Relaxed structures from a DFT study of the aqueous oxidation of the Ge-H bond of GeH(SiH3)2-H (a cluster model of SiGe) by H2O2 with F⁻; 3 further explicit waters, its parts already together, one-step oxidation

They can include metastable forms and fragments. Learned potentials proposed many of the starting structures.

The reactants' complex (1 F, 1 Ge, 16 H, 5 O and 2 Si atoms, charge -1, singlet), relaxed in B3LYP-D4 in a continuum of water:
25
pbc="F F F"
Si -2.258 -1.966 -1.29
Ge -1.42 -1.214 0.819
Si 0.632 -2.297 1.392
H -2.469 -1.507 1.915
O 2.558 0.602 0.304
O 2.945 1.956 -0.026
F 0.74 3.18 0.235
O 1.31 0.019 -2.015
O -0.582 1.932 -1.6
O -0.078 2.336 2.57
H -2.618 -3.406 -1.211
H -1.22 -1.799 -2.341
H -3.466 -1.197 -1.692
H -1.221 0.314 0.777
H 1.596 -2.223 0.265
H 1.248 -1.676 2.593
H 0.368 -3.73 1.686
H -0.109 2.44 -0.878
H 2.132 0.291 -0.542
H 0.562 0.664 -1.919
H 0.892 -0.855 -2.041
H -0.51 1.49 2.382
H -1.337 1.517 -1.156
H 2.082 2.471 0.097
H 0.223 2.659 1.678

The products' complex (1 F, 1 Ge, 16 H, 5 O and 2 Si atoms, charge -1, singlet), relaxed in B3LYP-D4 in a continuum of water:
25
pbc="F F F"
Si -1.481 1.17 2.062
Ge -1.953 0.792 -0.263
Si -2.89 -1.365 -0.738
H 1.052 1.732 -0.566
O -0.413 0.974 -1.235
O 2.25 0.273 1.948
F 0.816 -1.265 -1.596
O 3.135 -0.114 -1.792
O 0.931 -1.962 0.889
O 1.976 1.955 -0.296
H -0.911 -0.045 2.693
H -2.753 1.511 2.756
H -0.53 2.3 2.221
H -2.852 1.926 -0.808
H -2.092 -2.426 -0.073
H -2.904 -1.615 -2.203
H -4.284 -1.423 -0.223
H 0.033 0.09 -1.388
H 1.777 -0.525 1.619
H 2.258 -0.594 -1.77
H 3.301 0.07 -2.729
H 0.853 -1.718 -0.078
H 0.019 -2.011 1.211
H 2.153 0.922 1.214
H 2.51 1.347 -0.855
